Simulation summary

| formula | space group | system | functional | remark | result | experiment |
|---|---|---|---|---|---|---|
| Cu₃Al | Pmm2 | - | r2SCAN meta-GGA | - | density of states within about 0.2 eV of the Fermi level 0.267 states/eV per atom; mean Fermi velocity 9.504 10⁵ m/s; Drude plasma energy (mean over directions) 7.732 eV; resistivity times mean free path, ρλ (mean over directions) 8.578 10⁻¹⁶ Ω m² | - |
| Ga₄N₃As | P3m1 | under biaxial strain of -1.5% in the (101̄0) plane | HSE06 hybrid DFT | - | density of states within about 0.2 eV of the Fermi level 0.044 states/eV per atom | - |
| LiZrCu₄ | F4̄3m | +3% shear, axes [110] and [001] | MS-PBEl | - | density of states within about 0.2 eV of the Fermi level 0.566 states/eV per atom | - |
| CaLuNi₂As₂ | P3̄m1 | - | vdW-DF-C09 | - | density of states within about 0.2 eV of the Fermi level 0.497 states/eV per atom | - |
| PtAg | P-3m1 | on the lattice of AuAg | PBEsol+SOC | - | density of states within about 0.2 eV of the Fermi level 0.787 states/eV per atom; mean Fermi velocity 4.086 10⁵ m/s | - |
| Ca2Pd3Ga | R-3m | - | revTPSS | - | density of states within about 0.2 eV of the Fermi level 0.406 states/eV per atom | - |
| TiRhCuGa | F4̄3m | under biaxial strain of +2.4% in the (111) plane | HSE06 hybrid DFT | - | density of states within about 0.2 eV of the Fermi level 0.621 states/eV per atom; mean Fermi velocity 3.786 10⁵ m/s; energy relative to the unstrained cell 14.01 meV/atom; mean in-plane stress, positive in tension 6.782 GPa | - |
| ScZrCu6 | P4/mmm | - | optB86b-vdW | - | density of states within about 0.2 eV of the Fermi level 0.901 states/eV per atom | - |
| TaTiGe₂Si₂ | C2 | - | OFR2 | - | density of states within about 0.2 eV of the Fermi level 0.306 states/eV per atom | - |
| LaPd₂Sb | R3̄m | - | HSE06 hybrid DFT | - | density of states within about 0.2 eV of the Fermi level 0.299 states/eV per atom; mean Fermi velocity 7.273 10⁵ m/s | - |
| Mg₂Sc₆O | Fm3̄m | - | HSEsol | - | density of states within about 0.2 eV of the Fermi level 0.686 states/eV per atom; shear modulus (Hill average) 48.61 GPa; Young's modulus (Hill average) 117.7 GPa; elastic constant C11 108.2 GPa; elastic constant C12 47.68 GPa; elastic constant C44 66.79 GPa | - |
| Cu5Sn2 | P4/mmm | on the lattice of Pt5Sn2 | DFT (PBEsol) | - | density of states within about 0.2 eV of the Fermi level 0.349 states/eV per atom | - |
| YTi₃ | P6₃/mmc | - | r2SCAN+SOC | - | density of states within about 0.2 eV of the Fermi level 1.161 states/eV per atom | - |
| LaPtGe₂Sn | I4mm | - | r2SCAN+SOC | - | density of states within about 0.2 eV of the Fermi level 0.270 states/eV per atom | - |
| TiRu₃B | Pm3̄m | - | MS1 | - | density of states within about 0.2 eV of the Fermi level 0.407 states/eV per atom | - |
| 1T-MnSe₂ | - | under biaxial strain of +1.5% in the (0001) plane | DFT-LDA | - | density of states within about 0.2 eV of the Fermi level 0.683 states/eV per atom; mean Fermi velocity 2.338 10⁵ m/s; spin polarisation near the Fermi level -44.32 %; largest spin moment on one atom 2.853 μB | unstrained MnSe2 (cubic, Pa-3): ordered moment 5 μB (for Mn, 4.2 K) |
| Ca₂Pd₂Sn | Immm | - | vdW-DF-cx | - | density of states within about 0.2 eV of the Fermi level 0.503 states/eV per atom | - |
| NbCu₅ | F4̄3m | constrained to the ZrCu₅ lattice | r2SCAN+SOC | - | density of states within about 0.2 eV of the Fermi level 0.509 states/eV per atom | - |
| Ta5Hg | P4/mmm | on the lattice of Zr5Hg | MS-PBEl | - | density of states within about 0.2 eV of the Fermi level 0.988 states/eV per atom | - |
| CaRhNiSi₂ | I4̄m2 | - | HSEsol | - | density of states within about 0.2 eV of the Fermi level 0.407 states/eV per atom | - |
| LaNiRuGe₂ | I4̄m2 | - | BLYP | - | density of states within about 0.2 eV of the Fermi level 0.618 states/eV per atom | - |
| Al₄NP₂Bi | Pmm2 | constrained to the Ga₄NP₂Bi lattice | WC | - | density of states within about 0.2 eV of the Fermi level 0.289 states/eV per atom | - |
| SrAgBi | P6̄m2 | - | WC | - | density of states within about 0.2 eV of the Fermi level 0.243 states/eV per atom; mean Fermi velocity 3.956 10⁵ m/s | - |
| Zn₃Al | Cmmm | - | r2SCAN meta-GGA | doubtful | density of states within about 0.2 eV of the Fermi level 0.254 states/eV per atom | - |
| CaRuNiGa₂ | I4̄m2 | - | DFT (PBEsol) | - | density of states within about 0.2 eV of the Fermi level 0.350 states/eV per atom; shear modulus (Hill average) 38.05 GPa; Young's modulus (Hill average) 100.7 GPa; elastic constant C11 137.7 GPa; elastic constant C12 64.57 GPa; elastic constant C13 77.71 GPa | - |
| BaYPt₂ | Amm2 | - | r2SCAN meta-GGA | - | density of states within about 0.2 eV of the Fermi level 0.455 states/eV per atom; mean Fermi velocity 4.921 10⁵ m/s; Drude plasma energy (mean over directions) 3.630 eV; resistivity times mean free path, ρλ (mean over directions) 21.72 10⁻¹⁶ Ω m² | - |
| Ga2AsTe | R-3m | - | optB88-vdW | - | density of states within about 0.2 eV of the Fermi level 0.344 states/eV per atom; mean Fermi velocity 9.054 10⁵ m/s | - |
| CaLaNi | Cmcm | - | BEEF-vdW | - | density of states within about 0.2 eV of the Fermi level 0.920 states/eV per atom | - |
| Zr₆Ga₂Al | P6̄2m | - | DFT (PBEsol) | - | density of states within about 0.2 eV of the Fermi level 1.211 states/eV per atom; shear modulus (Hill average) 38.72 GPa; Young's modulus (Hill average) 104.0 GPa; elastic constant C11 168.8 GPa; elastic constant C12 76.95 GPa; elastic constant C13 90.71 GPa | - |
| Hf₃TaPd₂ | P4mm | constrained to the Hf₃ZrPd₂ lattice | mBEEF | - | density of states within about 0.2 eV of the Fermi level 0.638 states/eV per atom | - |
| ZrHf₂Ru₃ | P4/mmm | - | HSE12s | - | density of states within about 0.2 eV of the Fermi level 0.172 states/eV per atom | - |
| TiHfSSe3 | P3m1 | at 0.5 GPa | DFT-LDA | - | density of states within about 0.2 eV of the Fermi level 0.182 states/eV per atom | - |